Computed values

rhombohedral InZn$_{2}$ [R-3m, rhombohedral] by DFT (PBEsol) -> energy of formation 0.20 eV/atom
monoclinic AgAl$_{2}$Te$_{3}$I [Cm, monoclinic] by hybrid DFT (HSE06) (remark: doubtful: it includes the strain energy of another functional's geometry) -> energy of formation -0.58 eV/atom
trigonal SrIrRhSe$_{6}$ [P312, trigonal] by DFT (PBEsol) -> energy of formation -0.52 eV/atom
MnFeCo6B4 [Amm2] by hybrid DFT (HSE06) -> energy of formation -0.19 eV/atom
monoclinic TaV$_{2}$N [C2/m, monoclinic] by hybrid DFT (HSE06) -> energy of formation -0.86 eV/atom
rhombohedral ordered Mg$_{0.75}$Hg$_{0.25}$Te [R3m, rhombohedral] by DFT (PBEsol) -> energy of formation -0.65 eV/atom
ZrAuZn2 [Fm-3m] by vdW-DF-cx -> energy of formation -0.36 eV/atom
Cs2OsO2Cl4 [C2/m] by hybrid DFT (HSE06) -> energy of formation -1.35 eV/atom
rhombohedral Sn$_{2}$SiSe$_{6}$ [R-3, rhombohedral] by HSE06+D3(BJ) -> energy of formation -0.42 eV/atom
tetragonal Mg$_{4}$GeS$_{5}$ [I4, tetragonal] by hybrid DFT (HSE06) (remark: doubtful: it includes the strain energy of another functional's geometry) -> energy of formation -1.25 eV/atom
monoclinic AgBO$_{2}$ (silver metaborate) [C2/m, monoclinic] by DFT-LDA (remark: doubtful: it includes the strain energy of another functional's geometry) -> energy of formation -1.68 eV/atom
Y3MgPt4Sb4 [P-43m] by DFT (r2SCAN) -> energy of formation -1.20 eV/atom
hexagonal CaRhAl [P-62m, hexagonal] by DFT (PBEsol) -> energy of formation -0.59 eV/atom
Cu4Hg2SiGeS8 [Pm] by DFT-LDA -> energy of formation -0.58 eV/atom
tetragonal V$_{4}$Rh$_{4}$ZnIn$_{3}$ [I4mm, tetragonal] by PET-MAD-S 1.6 (machine-learned potential) -> energy of formation -0.35 eV/atom
orthorhombic Ga$_{5}$AlP$_{6}$ [C222, orthorhombic] by DFT-LDA (remark: doubtful: it includes the strain energy of another functional's geometry) -> energy of formation -0.43 eV/atom
Hg2Sn2BiAs3 [C2] by optB86b-vdW (remark: doubtful: it includes the strain energy of another functional's geometry) -> energy of formation 0.08 eV/atom
In4P3Sb [Pmm2] by PET-OMAD-S (machine-learned potential) -> energy of formation -0.15 eV/atom
Sn2TiS2Se4 [P3m1] by PET-OMAD-S+D3(BJ) (machine-learned potential) -> energy of formation -0.67 eV/atom
hexagonal YCO$_{3}$F [P-62m, hexagonal] by r2SCAN-L -> energy of formation -2.78 eV/atom
tetragonal ScZr$_{2}$HgN [P4/mmm, tetragonal] by SG4 -> energy of formation -1.05 eV/atom
Ba4SrN2S2 [C2/m] by DFT (PBEsol) -> energy of formation -1.19 eV/atom
tetragonal CuCd$_{2}$GaTe$_{4}$ [I-42m, tetragonal] by DFT-LDA -> energy of formation -0.29 eV/atom
orthorhombic ordered Sn$_{0.2}$Ge$_{0.6}$Si$_{0.2}$ [Imm2, orthorhombic] by PET-OMAD-S (machine-learned potential) -> energy of formation 0.05 eV/atom
trigonal In$_{2}$Au$_{2}$Pd [P-3m1, trigonal] by MACE-MPA-0 (machine-learned potential) -> energy of formation -0.21 eV/atom
orthorhombic ordered In$_{0.5}$Al$_{0.5}$BSbP [Pmm2, orthorhombic] by BLYP (remark: doubtful: it includes the strain energy of another functional's geometry) -> energy of formation 0.15 eV/atom
Li5PS [P4/mmm] by hybrid DFT (HSE06) (remark: doubtful: it includes the strain energy of another functional's geometry) -> energy of formation -1.02 eV/atom
cubic Pd$_{7}$In [Fm-3m, cubic] by DFT (PBEsol) -> energy of formation -0.24 eV/atom
rhombohedral Al$_{6}$Si$_{5}$ [R-3c, rhombohedral] by DFT (r2SCAN) -> energy of formation 0.14 eV/atom
orthorhombic LiFeF$_{4}$ [Cmmm, orthorhombic] by DFT (PBEsol) -> energy of formation -2.40 eV/atom
rhombohedral Al$_{5}$N$_{4}$Sb [R3m, rhombohedral] by DFT-LDA -> energy of formation -1.30 eV/atom
monoclinic CsHI$_{2}$ [C2/c, monoclinic] by rVV10 -> energy of formation -1.00 eV/atom